Na4TlI5 [Immm] | LDA | orientationally averaged effective hole mass (harmonic average) 0.673 m₀
AlNbO4 [I-4m2], started as I-4m2 | r2SCAN+D3(BJ) | orientationally averaged effective hole mass (harmonic average) 2.785 m₀
zinc silicate [I-42m] | AM05+U | orientationally averaged effective hole mass (harmonic average) 2.130 m₀ | arithmetic mean of the Voigt and Reuss shear moduli 42.73 GPa | aggregate Young's modulus Y (VRH) 113.5 GPa | single-crystal elastic constant C11 143.4 GPa | single-crystal elastic constant C12 84.11 GPa
LuAlBr6 [C2] | GAM | orientationally averaged effective hole mass (harmonic average) 1.415 m₀
LiSb3O4I2 [Amm2] | AK13 | orientationally averaged effective hole mass (harmonic average) 0.862 m₀
ordered Rb0.5K1.5NaP [P3m1] | PBEsol | orientationally averaged effective hole mass (harmonic average) 0.982 m₀ | arithmetic mean of the Voigt and Reuss shear moduli 10.85 GPa | aggregate Young's modulus Y (VRH) 27.03 GPa | single-crystal elastic constant C11 36.25 GPa | single-crystal elastic constant C12 12.52 GPa
CsGaC2S6 [R-3] | PBEsol | orientationally averaged effective hole mass (harmonic average) 1.126 m₀ | arithmetic mean of the Voigt and Reuss shear moduli 11.69 GPa | aggregate Young's modulus Y (VRH) 30.57 GPa | single-crystal elastic constant C11 60.10 GPa | single-crystal elastic constant C12 12.15 GPa
Ag3TiF7 [R3m] | r2SCAN+rVV10 (remark: doubtful) | orientationally averaged effective hole mass (harmonic average) 3.571 m₀
Ba2CaF6 [Immm] | PBEsol (remark: doubtful) | orientationally averaged effective hole mass (harmonic average) 3.939 m₀
ZnAt2 [P-3m1] | r2SCAN+rVV10 | orientationally averaged effective hole mass (harmonic average) 0.460 m₀
SrMg2S3 [P-3m1] | OFR2 | orientationally averaged effective hole mass (harmonic average) 0.505 m₀
I4Br3F [Imm2] | HSE06+D3(BJ) (remark: doubtful) | orientationally averaged effective hole mass (harmonic average) 2.352 m₀
Sr2MgSe3 [P-3m1] | TASK | orientationally averaged effective hole mass (harmonic average) 0.545 m₀
Cd3HgZn2Se6 [Cm] | HSE06 | orientationally averaged effective hole mass (harmonic average) 0.246 m₀ | formation energy referenced to the P3m1 phases of Hg2ZnSe3 and Cd2ZnSe3 0.971 meV per atom
LuAlB2O6 [R-3] | r²SCAN (remark: doubtful) | orientationally averaged effective hole mass (harmonic average) 2.280 m₀
Ba2Sb2O5 [P21/c] | r²SCAN (remark: doubtful) | orientationally averaged effective hole mass (harmonic average) 1.333 m₀
LaInSe2 [Amm2] | r²SCAN (remark: doubtful: the gap is so narrow that the bands may be inverted) | orientationally averaged effective hole mass (harmonic average) 0.354 m₀
MgGeN2 [I-42d] | r²SCAN | orientationally averaged effective hole mass (harmonic average) 0.591 m₀ | arithmetic mean of the Voigt and Reuss shear moduli 87.73 GPa | aggregate Young's modulus Y (VRH) 223.4 GPa | single-crystal elastic constant C11 257.0 GPa | single-crystal elastic constant C12 103.6 GPa | single-crystal elastic constant C13 141.9 GPa
Al5As3Sb2 [Imm2] | BEEF-vdW | orientationally averaged effective hole mass (harmonic average) 0.325 m₀
CsRbPdH4 [P-4n2] | r²SCAN (remark: doubtful) | orientationally averaged effective hole mass (harmonic average) 8.813 m₀
MgHgZn2Te4 [P3m1] | TASK | orientationally averaged effective hole mass (harmonic average) 0.314 m₀
TlInCl4Br2 [P1] | SCAN+rVV10 (remark: doubtful) | orientationally averaged effective hole mass (harmonic average) 2.754 m₀
Cs2SrCdCl6 [Fm-3m] | LDA | orientationally averaged effective hole mass (harmonic average) 0.864 m₀
TlRbBi2S4 [C2] | AM05 | orientationally averaged effective hole mass (harmonic average) 0.549 m₀
barium aluminum tantalate [Fm-3m] | PBEsol (remark: doubtful) | orientationally averaged effective hole mass (harmonic average) 1.180 m₀
corundum iridium(III) oxide | PBEsol | orientationally averaged effective hole mass (harmonic average) 3.679 m₀ | arithmetic mean of the Voigt and Reuss shear moduli 93.58 GPa | aggregate Young's modulus Y (VRH) 251.8 GPa | single-crystal elastic constant C11 392.8 GPa | single-crystal elastic constant C12 248.9 GPa
ZrSn3S8 [R-3m] | r²SCAN | orientationally averaged effective hole mass (harmonic average) 0.923 m₀
BaMg2As2O8 [R-3] | N12 | orientationally averaged effective hole mass (harmonic average) 2.071 m₀
SrHfNb2O8 [C2/m] | PBEsol (remark: doubtful) | orientationally averaged effective hole mass (harmonic average) 2.070 m₀
AgAlSe2O8 [C2/m] | r²SCAN (remark: doubtful) | orientationally averaged effective hole mass (harmonic average) 5.350 m₀
SnPb3S2Se2 [Cm] | r²SCAN (remark: doubtful) | orientationally averaged effective hole mass (harmonic average) 0.183 m₀
AuGaSe2 [I-42m] | r²SCAN | orientationally averaged effective hole mass (harmonic average) 0.543 m₀